Q: What does GGA-PBEsol give for a single iron atom on the (211) face of tungsten?
A: The adatom–W bond length (shortest) at the most stable site is 2.36 angstrom, the vertical adatom height in the most favourable adsorption site, referenced to the clean surface's outermost atom is 1.02 angstrom, the q_Bader at the most stable adsorption site is -0.13 e and the unsigned Hirshfeld spin moment of the adatom in its ground-state adsorption site is 2.43 Bohr magnetons.